InAl5P5Sb [Cm, #8], neutral point defect V_P (site 3 of 5), 36-atom cell, μ_i = μ_i(pure element) by optPBE-vdW -> ΔE_f 4.0 eV
Zr3SiN [Cmcm, #63], (100) facet, thickness t = 6.9 Å by r2SCAN -> average nearest-neighbor distance ⟨d_NN⟩ 2.297 Å, height difference between the highest and lowest nuclei in the film 5.308 Å, shortest nearest-neighbor distance 2.146 Å
Cd2Zn3S2Se3 [Cm, #8], neutral point defect V_Zn (next to 3 S and 1 Se), supercell of 30 atoms by r2SCAN -> average outward movement of the atoms coordinating the defect site 0.102 Å, maximum change in position of a host atom 0.186 Å
PtTeSe3S [P1, #1] by AK13 (remark: doubtful) -> directionally averaged hole effective mass (harmonic mean) 0.745 m₀
MgBi2O4 [C2/m, #12], (010) facet, thickness t = 6.7 Å by PBEsol -> electron affinity (EA) 3.2 eV
Au5Ag [P4/mmm, #123], neutral point defect V_Au (site 3 of 3), 24-atom cell, Ag-rich growth conditions by r2SCAN-L (remark: doubtful: it includes the strain energy of another functional's geometry) -> ΔE_f 0.4 eV
Mg2PdGa8 [P4/mmm, #123], neutral point defect V_Ga (site 3 of 3), supercell of 33 atoms by BEEF-vdW -> electronic density of states near the Fermi level (within about 0.4 eV) 0.362 states/eV per atom
BiInSe3 [Pnma, #62] by r2SCAN -> V/N 28 A^3/atom
InAl7PAs7 [Cm, #8], neutral point defect V_As (site 1 of 5), supercell of 32 atoms by r2SCAN -> average outward movement of the atoms coordinating the defect site -0.119 Å, maximum change in position of a host atom 0.458 Å
Ag2GeSSe2 [Cmc2_1, #36], point defect Sb_Ge, 1 of 6 replaced by HSE06 (remark: doubtful: it includes the strain energy of another functional's geometry) -> substitution energy E_sub 1.2 eV
NbMo4 [I4/m, #87], (100) facet, thickness t = 10.6 Å by SCAN+rVV10 -> electronic density of states near the Fermi level (within about 0.2 eV) 0.859 states/eV per atom
ordered Zr0.2Ti0.8 [C2/m, #12] by r2SCAN -> electronic density of states near the Fermi level (within about 0.4 eV) 1.453 states/eV per atom
ordered Ta0.5Nb0.5W [F-43m, #216] by LDA -> formation enthalpy -0.1 eV per atom
CoAl2 [P4/mmm], Zn substituting for Al, 1 in 16 by r2SCAN -> electronic density of states near the Fermi level (within about 0.4 eV) 0.380 states/eV per atom
TiVAl2 [I4/mmm], neutral Al vacancy, 36-atom cell, from the pure elements by SCAN+rVV10 (remark: doubtful: it includes the strain energy of another functional's geometry) -> ΔE_f 3.2 eV
Ba2SrAg [Pnma], (010) surface, 11.1 Å film by HSE06 -> E_vac − E_F 2.3 eV